First-principles data

Q: What does HSE06 hybrid DFT give for InYAgNaI₆ [R3, No. 146] ((0001) biaxial strain, ε = -1%) (remark: without LO-TO splitting)?
A: The highest phonon wavenumber at q = 0 (without LO–TO splitting) is 160 cm^-1.

Task: estimate the DFT (PBEsol) result for ordered Ge₂.₅Si₁.₅C₃ [Cm, No. 8].
Answer: V/N 12.7 Å³ per atom

Q: What does r2SCAN meta-GGA give for Mo₂SiP [Pmn2₁, No. 31]?
A: The DOS within ~0.2 eV of EF is 0.542 states/eV per atom.

Q: What does r2SCAN meta-GGA give for OsSi₄P₄ [P1, No. 1] ([010] axis strained uniaxially by -3%)?
A: The distance from P to its farthest first-shell neighbor is 2.425 Å and the average lateral strain is 0.705 %.

Q: What does DFT (PBEsol) give for SnIn₂O₅ [Cmcm, No. 63]?
A: The lowest optical phonon frequency at Γ (imaginary shown as negative) is 84.43 cm^-1, the ε∞ (isotropic average) is 4.395, the lattice thermal conductivity (κxx + κyy + κzz)/3 at room temperature is 6.761 W/mK, the directionally averaged lattice thermal conductivity at room temperature without isotope scattering is 6.779 W/mK and the mean long-wavelength refractive index is 2.096.

Q: What does HSE06 hybrid DFT give for Ag₂CuK₃C₆ [C2/m, No. 12] (remark: doubtful: it includes the strain energy of another functional's geometry)?
A: The ΔH_mix relative to KCuC₂ (P4/mmm) and KAgC₂ (P4/mmm) is 0.634 meV/atom.

Q: What does PBEsol+DMFT give for Ni₃Fe₂ [I4/mmm, No. 139]?
A: The largest paramagnetic-state d-shell local moment at long times is 2.245 μ_B and the maximum short-time (τ = 0) d-shell moment is 2.596 μ_B.

Q: What does DFT (PBEsol) give for PdZrSi [F-43m, No. 216]?
A: The bulk modulus K is 153 GPa.

Q: What does DFT (PBEsol) give for ScPt2Ga4 [R-3m]?
A: The bulk resistivity at room temperature is 16.9 uOhm cm.

Task: estimate the r2SCAN+D3(BJ)-ATM result for Fe2P-type BaCl₂.
Answer: static dielectric constant ε0 10.1
Measurements on BaCl2 (Pnma) find a static permittivity of 11 (anhydrous).

Task: estimate the PET-OMat-S (machine-learned potential) result for SnCoMnTi [F-43m, No. 216] ((001) biaxial strain, ε = -1.5%) (remark: without LO-TO splitting).
Answer: highest phonon wavenumber at q = 0 (without LO–TO splitting) 264 cm^-1

Q: What does HSE06 hybrid DFT give for PtRh₂Co [I-4m2, No. 119] (remark: doubtful)?
A: The V/N is 13.9 Å³ per atom.